Computed values

bare (110)-oriented niobium surface, ordered monolayer of the phosphonic acid C18H39O3P (R-PO(OH)2 → RPO3H* + ½ H2, R = octadecyl)
functional: optB88-vdW on rev-vdW-DF2 geometries
remark: not checked against measurements; a small difference, which magnifies errors
reaction energy per added molecule (on going from 3.72 to 4.34 per nm², negative if favourable): -4.5 eV
reaction energy per added molecule (on going from 4.34 to 5.21 per nm², negative if favourable): -5.4 eV

a single Ni adatom on Ir(111) under 3% of biaxial compression
functional: r²SCAN+rVV10
distance to the nearest Ir atom (at the easiest hop's saddle): 2.36 Å
height above the clean surface's outermost atom (at the easiest hop's saddle): 1.95 Å
Bader charge (at the easiest hop's saddle): 0.37 e
magnitude of its Hirshfeld spin moment (at the easiest hop's saddle): 0.93 μB

single Sn adatom on Si(100)-(2×1):Cl (1 Cl per Si dimer atom)
functional: transition-state theory on HSE06//r²SCAN+rVV10 with r²SCAN+rVV10's prefactor
remark: the same calculation in r2SCAN+rVV10 missed its lab check on barriers; the adatom is metastable, as it's lower once it enters or rearranges the surface; may depend on the cell and k-mesh
rate per path of hopping in the easiest direction (25 °C): 4.1 s⁻¹
rate per path of hopping in the easiest direction (100 °C): 870 s⁻¹
rate per path of hopping in the easiest direction (250 °C): 380000 s⁻¹
rate per path of hopping in the easiest direction (400 °C): 1.1e+07 s⁻¹

α-cristobalite SiO2(101) at a surface chlorine coverage of 4.9 nm⁻², C atom (in CH3; bonded to 3 H, and to Si of the surface) of reacted GaMe3 (split into C2H6ClGa (with Cl from the slab, with no bond to the surface) and CH3 (on Si)), at a coverage of 0.61/nm²
functional: PBEsol ΔSCF on r²SCAN+rVV10 geometries
remark: its lab check passed, but had no case like this; other products may be lower
core-level C 1s binding energy (from the vacuum level of the adsorbate-free surface, calibrated to one measured line): 289.63 eV

(110) face of rutile SnO2 without adsorbates, ligand transfer O* + MoF6 → O-MoF5* + F*, which hands F to a top Sn atom (originally bonded to 5 O), lateral cell area of 1.29 nm²
functional: rev-vdW-DF2//r²SCAN+rVV10
remark: not checked against measurements; sensitive to the slab's thickness
adsorption energy before reaction (negative if bound): -1.14 eV
reaction energy (from the separated reactants to the product): -1.61 eV
reaction energy (from the separated reactants to the product, at the best site found): -1.85 eV

loss of H⁺ from [Cr(C2H3O2)(H2O)5]²⁺ to form [Cr(C2H3O2)(OH)(H2O)4]⁺ in aqueous solution, ligand, in any protonation state: acetate
functional: PBE0-D3(BJ)/SMD//B3LYP-D4 with no outer waters and a literature proton hydration energy
remark: the same calculation in ωB97M-V/SMD missed its lab check; the method's mean absolute error on like measurements is 4.1 log units
pKa at 25 °C: 0.4

clean monoclinic HfO2(-111) surface, Sn atom (bonded to 4 N, and to 2 O of the surface) of intact adsorbed Sn(NMe2)4, at a coverage of 0.76/nm²
functional: r²SCAN on r²SCAN+rVV10 geometries
Bader charge of Sn (ground state): 2.26 e
Bader charge of Sn (with the core hole, counting its charge): 2.47 e
adsorbate's gain of Bader electrons with the core hole (which overstates the charge transfer): 0.26

amorphous In-Ga-O with In:Ga = 1:5, Ga atom (bonded to 4 O; 2.70 Å from the defect) at an O vacancy (charge 0; the missing O was bonded to 1 In and 2 Ga; nearest metals Ga at 1.4 Å, In at 2.0 Å, Ga at 2.7 Å, Ga at 2.9 Å and Ga at 3.3 Å)
functional: HSE06 on r²SCAN geometries
remark: such values missed their lab check; a learned potential made the glass
quadrupole coupling C_Q of ⁷¹Ga: 19.7 MHz

zeta-niobium pentoxide, Cu(Nb) defect
functional: DFT-r2SCAN
remark: this charge state isn't settled
distance from the Cu atom to its nearest neighbour, O (charge +4): 1.80 Å
displacement of the Cu atom from the lattice site (charge +4): 0.42 Å
distance from the Cu atom to its nearest neighbour, O (charge +3): 1.84 Å
displacement of the Cu atom from the lattice site (charge +3): 0.38 Å

aqueous-phase scission of the Si-O linkage by HF with H3O⁺ in the Si(CH3)F2-OSiH3 cluster representing a low-κ organosilicate dielectric, 3 additional explicit water molecules, 1 M preassociated etchant, associative pathway
functional: PBE0-D3(BJ)/SMD//B3LYP-D4
remark: this method missed its lab check; the change with temperature is unreliable
log10 of the Eyring rate per bond in s⁻¹ (80 °C, 1 mol/L of preassociated etchant): 0.8

O/1H-MoS2 (one O atom, free-standing monolayer, one top-side V_S), at the maximum of the minimum-energy path through the sheet
functional: HSE06-D3(BJ) on r²SCAN+rVV10 geometries
remark: bonds of the sheet break open; the guest pulls one of the sheet's atoms from its place
net spin moment: 2 μB
computed gap between the filled and empty levels at Γ (in a periodic sheet of 80 atoms): 1.01 eV

acid dissociation [Sn(C3H2O4)(H2O)2] ⇌ [Sn(C3H2O4)(OH)]⁻ + H2O + H⁺ in aqueous solution, ligand, in any protonation state: malonate
functional: PBE0-D3(BJ)/SMD//B3LYP-D4 with 12 explicit outer waters
remark: the same calculation in ωB97M-V/SMD missed its lab check; the method's mean absolute error on like measurements is 2.2 log units
pKa at 25 °C: 4.8

Ga vacancy near the pseudomorphic Al0.25Ga0.75N/GaN(0001) interface, Al0.25Ga0.75N side, 4.2 Å from interface 1, adjacent GaN (0001) with Ga polarity, 4 N bonded site
functional: DFT-HSE06
remark: one site in one model; shallow levels aren't counted; the defect moves or rebonds away from this site
stable charge with the Fermi level at the VBM of GaN: 4 e
stable charge with the Fermi level at the CBM of GaN: -3 e

HF attack on a Si(OH)F2-OSiH3 cluster representing SiO2 with Si–O bond rupture in aqueous medium, associative pathway, 6 additional explicit waters, etchant concentration 1 mol/L
functional: ωB97M-V/C-PCM//B3LYP-D4
remark: this method missed its lab check; the change with temperature is unreliable
log10 of the Eyring rate per bond in s⁻¹ (80 °C, 1 mol/L of etchant): 5.2

second intermediate (INT2) in Si-N bond cleavage by H2PO4⁻(aq) in silicon nitride represented by the cluster Si(NHSiH3)2(NH2)-NHSiH3, 3 further explicit waters, etchant at 1 mol/L, associative path; at this point: adduct
functional: ωB97M-V/SMD//B3LYP-D4
Si-N Wiberg bond order (bond to the leaving group): 0.41
intrinsic atomic orbital charge on the central Si: 1.73 e
intrinsic atomic orbital charge on the leaving N: -0.94 e
Si-O Wiberg bond order (new bond): 0.70

Hf-doped Σ19 (116)[1-10] symmetric tilt grain boundary in bcc Mo, solute coverage of one atom per 0.61 nm²
functional: DFT-r2SCAN
remark: not checked against measurements
free-surface segregation energy from a substitutional site in bulk Mo (negative if bound) (solute left where the cleavage finds it): -0.45 eV

one adsorbed Pt atom on the bare (110) surface of NiAl
functional: r²SCAN+rVV10
remark: this method missed its lab check on barriers
hopping diffusion barrier in the easiest direction: 0.549 eV

C-type yttrium oxide, Ni(Y) defect, charge 0, spin 1/2, on the Y site with 6 O at a mean 2.28 Å, about Ci symmetry, nucleus: O with 1 Ni at 2.00 Å and 3 Y at 2.32 to 2.37 Å, 2.0 Å from the atom with the most spin, mean of 2 alike
functional: r²SCAN on HSE06 geometries
remark: in a test radical the isotropic part was over 25% off the all-electron value
isotropic ¹⁷O hyperfine coupling a: -2.35 MHz
axial ¹⁷O hyperfine coupling b (A∥ = a + 2b): 5.86 MHz

W(110) with no preadsorbed species, band of the C-H stretch of CH bonded to two C and two W (mixed with the C-H stretch of CH bonded to two C and W; one mode per cell) at the reacting site after the step aniline → NHPh* + H* (aniline dissociates at a bond to H), lateral cell size 1.1 nm²
functional: r²SCAN+rVV10
remark: not checked against measurements; the product may have lower forms
infrared intensity (per cell, field normal to the surface): 0.0 km/mol

titanium disilicide (#63), unsupported 4.28-nm-thick nanosheet with (010) faces, made, 31 atomic planes, both surfaces ending in Si 1.99 Å above the adjacent Ti plane as cut, current in the [100] direction at 300 K, from atomic-sphere projections
functional: DFT-r2SCAN
share of the ballistic conductance (layer 25 from the top, Ti): 6.3 %
share of the ballistic conductance (layer 26 from the top, Si): 1.2 %
share of the ballistic conductance (layer 27 from the top, Ti): 6.3 %
share of the ballistic conductance (layer 28 from the top, Si): 0.5 %
share of the ballistic conductance (layer 29 from the top, Si): 0.8 %
share of the ballistic conductance (layer 30 from the top, Ti): 8.5 %

initially bare MgO(100), after replacing 5.7 O per nm² by 2 Cl each, reaction O(surface) + 2 HCl(g) → 2 Cl(surface) + H2O(g), 1.41 nm² cell
functional: r²SCAN+rVV10
remark: not checked against measurements; a rebuilt layer, which a real surface needn't reach
mean reaction energy (from 2.8 per nm² up to this coverage): -1.10 eV

antipolar Pbca-Hf0.5Zr0.5O2 with 12.5% of the host cations replaced by holmium and 3.12% of the oxygen sites left vacant to compensate, fully relaxed, single Hf14Zr14Ho4O62 SQS
functional: HSE06 on r²SCAN+rVV10 geometries
remark: not checked against measurements; 4f levels left out
computed band gap (counting any defect levels): 5.32 eV

additional rhodium atom in the amorphous As2Se3 matrix, q = +1 e, averaged over the simulation cells
functional: DFT-r2SCAN
remark: this method missed its lab check; a learned potential made the glass; the guest binds to a flaw of the glass in some cells; a lower path may be missing
barrier to migrate 10 Å from its lowest site: 1.71 eV

amorphous Ga2O3, Ga atom (bonded to 4 O; to 5 O without the defect; 2.21 Å from the defect) at an O vacancy (charge +2; the missing O was bonded to 3 Ga; nearest metals Ga at 2.1 Å, Ga at 2.2 Å, Ga at 3.0 Å, Ga at 3.1 Å and Ga at 3.3 Å)
functional: HSE06 on r²SCAN geometries
remark: such values missed their lab check; a learned potential made the glass
quadrupole coupling C_Q of ⁷¹Ga: 19.0 MHz